First-principles data

When hexagonal Co6LiP4 (space group P-6m2, No. 187) is calculated with r²SCAN (remark: metallic, and in good metals electrons carry most of the heat), the electronic contribution to the thermal conductivity at room temperature (Wiedemann–Franz law) is 12 W/mK, the Pugh ratio (K/G) is 1.89, the longitudinal wave speed cL is 7.33 km/s, the transverse sound velocity is 4.08 km/s, the average elastic wave velocity vm is 4.55 km/s, the Debye characteristic temperature is 609 K and the minimum lattice thermal conductivity is 1.7 W/mK.
We ran r²SCAN on C36 Zn2Nb (space group P63/mmc, No. 194) (remark: metallic, and in good metals electrons carry most of the heat) and found that its electronic contribution to the thermal conductivity at room temperature (Wiedemann–Franz law) is 20 W/mK, its Pugh ratio (K/G) is 1.63, its longitudinal wave speed cL is 5.80 km/s, its transverse sound velocity is 3.37 km/s, its average elastic wave velocity vm is 3.74 km/s, its Debye characteristic temperature is 454 K and its minimum lattice thermal conductivity is 1.2 W/mK.
We ran r²SCAN on rhombohedral NbTi3C2 (space group R-3m, No. 166) (remark: metallic, and in good metals electrons carry most of the heat) and found that its electronic thermal conductivity at room temperature from the Wiedemann–Franz law (PBEsol) is 22 W/mK, its Pugh ratio (K/G) is 3.85, its longitudinal wave speed cL is 6.32 km/s, its transverse sound velocity is 2.78 km/s, its average elastic wave velocity vm is 3.13 km/s, its Debye characteristic temperature is 392 K and its minimum lattice thermal conductivity is 1.2 W/mK.
When B2 ZnAu is calculated with r²SCAN (remark: metallic, and in good metals electrons carry most of the heat), the electronic contribution to the thermal conductivity at room temperature (Wiedemann–Franz law) is 70 W/mK, the Pugh ratio (K/G) is 6.06, the longitudinal wave speed cL is 3.46 km/s, the transverse sound velocity is 1.27 km/s, the average elastic wave velocity vm is 1.44 km/s, the Debye characteristic temperature is 172 K and the minimum lattice thermal conductivity is 0.53 W/mK.
We ran r²SCAN on Sc4TaN5 (space group Immm) (remark: metallic, and in good metals electrons carry most of the heat) and found that its electronic contribution to the thermal conductivity at room temperature (Wiedemann–Franz law) is 16 W/mK, its Pugh ratio (K/G) is 1.32, its longitudinal wave speed cL is 8.68 km/s, its transverse sound velocity is 5.33 km/s, its average elastic wave velocity vm is 5.88 km/s, its Debye characteristic temperature is 786 K and its minimum lattice thermal conductivity is 2.2 W/mK.
We ran r²SCAN on tetragonal Co2CaSiP (space group I4mm, No. 107) (remark: metallic, and in good metals electrons carry most of the heat) and found that its electronic contribution to the thermal conductivity at room temperature (Wiedemann–Franz law) is 40 W/mK, its Pugh ratio (K/G) is 1.25, its longitudinal wave speed cL is 6.75 km/s, its transverse sound velocity is 4.20 km/s, its average elastic wave velocity vm is 4.63 km/s, its Debye characteristic temperature is 568 K and its minimum lattice thermal conductivity is 1.4 W/mK.
When Al3Ge (space group Pm-3m) is calculated with r²SCAN (remark: metallic, and in good metals electrons carry most of the heat), the electronic thermal conductivity at room temperature from the Wiedemann–Franz law (PBEsol) is 110 W/mK, the Pugh ratio (K/G) is 6.20, the longitudinal wave speed cL is 5.06 km/s, the transverse sound velocity is 1.84 km/s, the average elastic wave velocity vm is 2.09 km/s, the Debye characteristic temperature is 245 K and the minimum lattice thermal conductivity is 0.75 W/mK.
When orthorhombic AuBa (space group Pnma, No. 62) is calculated with r²SCAN (remark: metallic, and in good metals electrons carry most of the heat), the electronic contribution to the thermal conductivity at room temperature (Wiedemann–Franz law) is 15 W/mK, the Pugh ratio (K/G) is 2.66, the longitudinal wave speed cL is 2.48 km/s, the transverse sound velocity is 1.24 km/s, the average elastic wave velocity vm is 1.39 km/s, the Debye characteristic temperature is 129 K and the minimum lattice thermal conductivity is 0.27 W/mK.
When 1T-ZrTe2 (space group P-3m1, No. 164) is calculated with r²SCAN+rVV10 (remark: metallic, and in good metals electrons carry most of the heat), the PBEsol+SOC carrier thermal conductivity LσT at room temperature is 13 W/mK, the Pugh ratio (K/G) is 1.33, the longitudinal wave speed cL is 2.97 km/s, the transverse sound velocity is 1.82 km/s, the average elastic wave velocity vm is 2.01 km/s, the Debye characteristic temperature is 190 K and the minimum lattice thermal conductivity is 0.37 W/mK.
We ran r²SCAN on rhombohedral Li2Si (space group R-3m, No. 166) (remark: metallic, and in good metals electrons carry most of the heat) and found that its electronic contribution to the thermal conductivity at room temperature (Wiedemann–Franz law) is 41 W/mK, its Pugh ratio (K/G) is 1.25, its longitudinal wave speed cL is 7.10 km/s, its transverse sound velocity is 4.42 km/s, its average elastic wave velocity vm is 4.87 km/s, its Debye characteristic temperature is 567 K and its minimum lattice thermal conductivity is 1.4 W/mK.
We ran r²SCAN on monoclinic Hf3C2O (space group C2/m, No. 12) (remark: metallic, and in good metals electrons carry most of the heat) and found that its electronic contribution to the thermal conductivity at room temperature (Wiedemann–Franz law) is 30 W/mK, its Pugh ratio (K/G) is 1.44, its longitudinal wave speed cL is 5.87 km/s, its transverse sound velocity is 3.52 km/s, its average elastic wave velocity vm is 3.90 km/s, its Debye characteristic temperature is 503 K and its minimum lattice thermal conductivity is 1.3 W/mK.
We ran r²SCAN on orthorhombic Mo4N3 (space group Imm2, No. 44) (remark: metallic, and in good metals electrons carry most of the heat) and found that its electronic contribution to the thermal conductivity at room temperature (Wiedemann–Franz law) is 15 W/mK, its Pugh ratio (K/G) is 1.92, its longitudinal wave speed cL is 8.04 km/s, its transverse sound velocity is 4.46 km/s, its average elastic wave velocity vm is 4.96 km/s, its Debye characteristic temperature is 668 K and its minimum lattice thermal conductivity is 1.9 W/mK.